Calculated properties

According to LAK on r²SCAN geometries, an O atom (neighbours Ga at 1.84 Å (which has 3 O), Zn at 1.93 Å (4 O), In at 2.10 Å (6 O); 3.04 Å from the defect) at an O vacancy (charge +1; the missing O was bonded to 2 Ga and 1 Zn; nearest metals Ga at 1.6 Å, Zn at 1.7 Å, Ga at 2.1 Å, Zn at 3.6 Å and Zn at 3.6 Å) in a-InGaZnO<sub>4</sub> model prepared by cooling at 3 K/ps (remark: a learned potential made the glass; this form is never the stable one in HSE06) has a site-projected s spin magnetisation (PAW sphere) of 0.005 electrons and a p component of the local spin magnetization in the PAW sphere of 0.059 electrons.